Computed values

Calculations on Cs4CdIn2Cl12 (R-3m) with PET-OMAD-S (machine-learned potential) (remark: without LO-TO splitting) yield a highest phonon wavenumber at q = 0 (without LO–TO splitting) of 302 cm⁻¹.